DFT results

compound; space group; system; theory; remark; defect formation energy [eV]
Ir₇In; Fm3̄m; neutral missing iridium atom (v_Ir) (next to 12 Ir), 32-atom cell, Ir-rich; vdW-DF-cx; doubtful: it includes the strain energy of another functional's geometry; 3.64
Co₂NiAl₃; P3m1; neutral missing nickel atom (v_Ni), 54-atom cell, from the pure elements; BEEF-vdW; doubtful: it includes the strain energy of another functional's geometry; 1.53
SrScSb; I4/mmm; neutral antimony-on-scandium antisite (Sb_Sc), 30-atom cell, from the pure elements; r2SCAN meta-GGA; -; -0.37
Ag₂CuInS₄; I4̄; neutral lithium interstitial defect (Liᵢ), 32-atom cell, from the pure elements; DFT (PBEsol); -; -1.96
Ag₉In₂Ga; P4/mmm; neutral indium interstitial (Inᵢ), 24-atom cell, from the pure elements; MACE-MPA-0 (machine-learned potential); -; 3.03
Sr₂CaGa₂Ge₂; Immm; neutral calcium-on-strontium antisite (Ca_Sr), 35-atom cell, from the pure elements; r2SCAN+D3(BJ)-ATM; -; -0.03
Ba₃Ti₂MnO₉; P3̄m1; neutral oxygen interstitial (Oᵢ), 45-atom cell, from the pure elements; r2SCAN+rVV10; -; 2.16
Zr₃PtNi₂Zn₃; P31m; neutral missing zirconium atom (v_Zr), 27-atom cell, from the pure elements; PET-OMat-S (machine-learned potential); -; 2.14
CaNi₈; I4/mmm; neutral missing nickel atom (v_Ni) (next to 1 Ca and 11 Ni), 27-atom cell, Ca-rich; DFT (PBEsol); -; 1.16
La₈SnBi₃Te₄; R3̄m; neutral missing tellurium atom (v_Te) (site 2 of 2), 32-atom cell, from the pure elements; HSE06 hybrid DFT; doubtful: it includes the strain energy of another functional's geometry; 4.46
Ta₃Nb₂; I4/mmm; neutral missing niobium atom (v_Nb), 25-atom cell, Nb-rich; r2SCAN meta-GGA; -; 3.40
Mg₂Ni₃B; R3̄m; neutral boron interstitial (Bᵢ), 24-atom cell, from the pure elements; r2SCAN+rVV10; -; 0.64
HfZr2TiN4; C2/m; neutral Hf vacancy, 32-atom cell, from the pure elements; DFT (PBEsol); -; 3.29
YAl₆; P4/nbm; neutral yttrium interstitial (Yᵢ), 28-atom cell, Al-rich; GAM; doubtful: it includes the strain energy of another functional's geometry; -2.47
Ca₂Au₃Zn₆; P31m; neutral calcium-on-zinc antisite (Ca_Zn) (8-fold site), 33-atom cell, from the pure elements; MACE-MPA-0 (machine-learned potential); -; 0.52
Sr₂CaZn₉; C2/m; neutral missing zinc atom (v_Zn) (site 1 of 3), 36-atom cell, from the pure elements; r2SCAN+rVV10; -; 1.15
ZrNi4Ga; F-43m; neutral Zr-on-Ni antisite, 24-atom cell, from the pure elements; HSE06 hybrid DFT; doubtful: it includes the strain energy of another functional's geometry; 0.83
In₂Ga₂PSb₃; Amm2; neutral phosphorus-on-gallium antisite (P_Ga) (next to 4 Sb), 32-atom cell, from the pure elements; optB88-vdW; doubtful: it includes the strain energy of another functional's geometry; 1.42
Sc₃Pd₂NiSn₃; P6̄2m; neutral tin-on-palladium antisite (Sn_Pd), 27-atom cell, from the pure elements; r2SCAN+SOC; doubtful: it includes the strain energy of another functional's geometry; 2.29
LaMn₂Al₂C; P4/mmm; neutral missing lanthanum atom (v_La), 24-atom cell, from the pure elements; DFT (PBEsol); -; 3.28
Ba2MgPd4In3; P-4m2; neutral Pd vacancy (site 1 of 3), 30-atom cell, from the pure elements; PET-OMAD-S (machine-learned potential); -; 0.95
Sn₄PtS₁₀; P3̄m1; neutral missing sulfur atom (v_S) (site 2 of 5), 45-atom cell, from the pure elements; PET-OMat-S+D3(BJ) (machine-learned potential); -; 1.74
Ca₄Y₃ScTe₈; R3̄m; neutral calcium-on-tellurium antisite (Ca_Te) (next to 3 Ca, 1 Sc and 2 Y), 32-atom cell, from the pure elements; r2SCAN meta-GGA; -; 5.55
FePO₄ (ferric orthophosphate); P1̄; neutral missing iron atom (v_Fe), 36-atom cell, from the pure elements; DFT (PBEsol); doubtful: the cell isn't fully relaxed; 6.53